First-principles data

β-gallium(III) oxide, molybdenum diffusing interstitially, 2+ charge state, unpaired electrons: 2
functional: RPA+ on r²SCAN's orbitals
remark: In r2SCAN a form with the displaced host atom further from the guest, or the host further rearranged, lies up to 0.3 eV below the lowest compact form; this method missed its lab check
E_mig for diffusion along [0 1 0]: 1.29 eV

zinc selenide, manganese diffusing interstitially, 2+ charge state, unpaired electrons: 5
functional: DFT (r2SCAN)
remark: this method missed its lab check
migration barrier in all three dimensions: 0.69 eV

hafnia [Pbca], V_O migration, ion charge: -2, path: the easiest
functional: HSE06 on a learned potential's paths
migration barrier: 0.77 eV

rock-salt lithium bromide, V_Li migration, 1- charge state
functional: RPA+ on r²SCAN's orbitals
hopping barrier ΔE_m for the shortest site-to-site jump (3.87 Å): 0.37 eV

germanium, hydrogen diffusing interstitially, 1+ charge state
functional: hybrid DFT (HSE06)
migration barrier in all three dimensions: 0.59 eV

GaN, F migration by the interstitial mechanism, wurtzite, charge -1
functional: CCSD(T) embedded in RPA+
remark: this method missed its lab check
E_mig for diffusion along [0 0 1]: 2.07 eV

α-quartz silica, migration of the F_O–V_O pair, 1+ charge state
functional: RPA+ on HSE06's orbitals
remark: r2SCAN's barrier changed by +0.31 eV from the smaller supercell to the larger, so it may not be converged in the cell's size; The r2SCAN search in 72 sites also met a path whose top is at only about 4.1 eV; At the highest saddle the closed shell isn't the lowest electronic state; this method missed its lab check
migration barrier in all three dimensions: 4.89 eV

AlN [P63mc], C migration by the interstitial mechanism, wurtzite, charge +2
functional: DFT (r2SCAN)
barrier to migration along the (0 0 1) plane: 1.42 eV
upper-bound estimate of the three-dimensional migration energy barrier: 2.13 eV

anatase titanium dioxide [I4_1/amd], antimony diffusing interstitially, 5+ charge state
functional: DFT (r2SCAN)
remark: In r2SCAN a form with the displaced host atom further from the guest, or the host further rearranged, lies up to 0.4 eV below the lowest compact form
energy barrier for three-dimensional migration: 2.17 eV

hcp titanium [P6_3/mmc], migration of the Mg_Ti–V_Ti pair
functional: DFT (r2SCAN)
barrier to migration along the (0 0 1) plane: 0.68 eV
highest saddle-point energy for solute jumps: 0.64 eV
upper-bound estimate of the three-dimensional migration energy barrier: 0.73 eV
Q (diffusion): 2.91 eV
vacancy formation energy: 2.34 eV
binding energy between a solute atom and a vacancy (positive if favourable): 0.11 eV

ZrSiO4 [I41/amd], Cl migration by the interstitial mechanism, zircon-type, charge -1
functional: DFT (r2SCAN)
remark: In r2SCAN a form with the displaced host atom further from the guest, or the host further rearranged, lies up to 0.5 eV below the lowest compact form
migration barrier height along [0 0 1]: 0.06 eV
upper-bound estimate of the three-dimensional migration energy barrier: 0.30 eV

Bi2O2Se [I4/mmm], O migration by the vacancy mechanism, charge: -2, path: the easiest
functional: r²SCAN on a learned potential's paths
migration barrier: 0.20 eV

gallium arsenide, hafnium diffusing interstitially, 1+ charge state, unpaired electrons: 3
functional: DFT (r2SCAN)
remark: The search reached its limit of time before it had tried every likely hop, so a lower path is likelier than usual; If the spin changes on the way, to 1 unpaired electrons, the barrier in r2SCAN could be as low as 0.88 eV
energy barrier for three-dimensional migration: 1.72 eV

zinc-blende ZnS, helium diffusing interstitially, neutral charge state
functional: RPA+ on r²SCAN's orbitals
remark: this method missed its lab check
migration barrier in all three dimensions: 0.71 eV

rhombohedral lithium tantalate [R3c], migration of the Cl_O–V_O pair, 3+ charge state
functional: hybrid DFT (HSE06)
remark: The guest and the vacancy have formal charges of one sign, so they may repel, and be kept together only by the definition
barrier to migration along the (0 0 1) plane: 1.30 eV
highest saddle-point energy for solute jumps: 0.64 eV

gahnite (zinc aluminate), zinc diffusing interstitially, ion charge: 2, path: the easiest
functional: HSE06 on a learned potential's paths
migration barrier: 0.32 eV